DFT results

compound & space group & theory & magnetocrystalline anisotropy constant K (r2SCAN) [MJ/m³] & E$_{MCA}$ per magnetic atom from r2SCAN [meV] & orbital contribution μ$_{L}$ to the moment of the most magnetic atom in r²SCAN [Bohr magnetons] \\
\hline
NaMnWBr$_{6}$ & P312, no. 149 & r2SCAN with spin-orbit coupling in second variation & -1.03 & -0.871 & 0.009 \\
potassium hexafluororuthenate(V) (KRuF$_{6}$) & R-3m, no. 166 & r2SCAN with spin-orbit coupling in second variation & -0.55 & -0.394 & -0.032 \\
Rh2MnSb & I4/mmm & r2SCAN with spin-orbit coupling in second variation & -0.41 & -0.155 & 0.014 \\